DFT results

Within PBEsol+DMFT, Ni2ZrSi2 [I4/mmm, No. 139] (+1.2% biaxial strain in the (001) plane) is found to have a calculated bandgap of 0.0 eV.